First-principles data

[G0W0 with the Bethe-Salpeter equation (from r2SCAN)] monoclinic HfZrO4 (space group P21, No. 4): lowest direct excitonic transition energy from G₀W₀ and the Bethe–Salpeter equation = 5.67 eV, theoretical excitonic binding energy entering the optical bandgap = 0.65 eV
[G0W0 with the Bethe-Salpeter equation (from r2SCAN)] La2MoO6 (space group I-42m): lowest direct excitonic transition energy from G₀W₀ and the Bethe–Salpeter equation = 4.66 eV, theoretical excitonic binding energy entering the optical bandgap = 1.39 eV
[G0W0 with the Bethe-Salpeter equation (from r2SCAN)] orthorhombic MgSn2O5 (space group Cmcm, No. 63): lowest direct excitonic transition energy from G₀W₀ and the Bethe–Salpeter equation = 4.22 eV, theoretical excitonic binding energy entering the optical bandgap = 0.33 eV
[G0W0 with the Wannier-Mott model (from r2SCAN)] tetragonal AgAlGeSe4 (space group I-4, No. 82) (remark: with the binding by the Wannier-Mott model): lowest direct excitonic transition energy from G₀W₀ and the Bethe–Salpeter equation = 2.74 eV
[G0W0 with the Bethe-Salpeter equation (from r2SCAN)] tetragonal Y2WO6 (space group I-42m, No. 121): lowest direct excitonic transition energy from G₀W₀ and the Bethe–Salpeter equation = 5.14 eV, theoretical excitonic binding energy entering the optical bandgap = 1.55 eV
[G0W0 with the Bethe-Salpeter equation (from r2SCAN)] O1-NiO2: lowest direct excitonic transition energy from G₀W₀ and the Bethe–Salpeter equation = 1.90 eV, theoretical excitonic binding energy entering the optical bandgap = 0.22 eV
[G0W0 with the Bethe-Salpeter equation (from r2SCAN)] tetragonal Li2CaSiO4 (space group I-42m, No. 121): lowest direct excitonic transition energy from G₀W₀ and the Bethe–Salpeter equation = 8.26 eV, theoretical excitonic binding energy entering the optical bandgap = 0.82 eV
[G0W0 with the Bethe-Salpeter equation (from r2SCAN)] berlinite-type GaPO4: lowest direct excitonic transition energy from G₀W₀ and the Bethe–Salpeter equation = 7.46 eV, theoretical excitonic binding energy entering the optical bandgap = 0.99 eV
[G0W0 with the Bethe-Salpeter equation (from r2SCAN)] beta-Al2TiO5 (space group Cmcm, No. 63): lowest direct excitonic transition energy from G₀W₀ and the Bethe–Salpeter equation = 4.71 eV, theoretical excitonic binding energy entering the optical bandgap = 1.25 eV
[G0W0 with the Bethe-Salpeter equation (from r2SCAN)] trigonal CaBeO2 (space group P3121, No. 152): lowest direct excitonic transition energy from G₀W₀ and the Bethe–Salpeter equation = 7.43 eV, first singlet exciton binding energy using G0W0 levels = 0.725 eV
[G0W0 with the Bethe-Salpeter equation (from r2SCAN)] GaAl2(PO4)3 (space group C2): lowest direct excitonic transition energy from G₀W₀ and the Bethe–Salpeter equation = 7.89 eV, theoretical excitonic binding energy entering the optical bandgap = 1.34 eV
[G0W0 with the Bethe-Salpeter equation (from r2SCAN)] R-Nb2O5: lowest direct excitonic transition energy from G₀W₀ and the Bethe–Salpeter equation = 3.85 eV, theoretical excitonic binding energy entering the optical bandgap = 1.02 eV
[G0W0 with the Wannier-Mott model (from r2SCAN)] monoclinic InTeSe (space group P21/c, No. 14): lowest direct excitonic transition energy from G₀W₀ and the Bethe–Salpeter equation = 1.46 eV
[G0W0 with the Bethe-Salpeter equation (from r2SCAN)] tetragonal SrB2Se4 (space group I422, No. 97): lowest direct excitonic transition energy from G₀W₀ and the Bethe–Salpeter equation = 3.22 eV, theoretical excitonic binding energy entering the optical bandgap = 0.19 eV
[G0W0 with the Bethe-Salpeter equation (from r2SCAN)] wollastonite-type CaGeO3: lowest direct excitonic transition energy from G₀W₀ and the Bethe–Salpeter equation = 5.89 eV, theoretical excitonic binding energy entering the optical bandgap = 0.84 eV
[G0W0 with the Wannier-Mott model (from r2SCAN)] T2-MgAl2C2 (space group P-3m1, No. 164) (remark: with the binding by the Wannier-Mott model): lowest direct excitonic transition energy from G₀W₀ and the Bethe–Salpeter equation = 4.03 eV